DFT results

1. VMoB3 (C2/m), 2 + 2 superlattice: HSE06 hybrid DFT calculated band gap 0.00 eV
2. SnNiLaSi (#63): HSE06 hybrid DFT calculated band gap 0.00 eV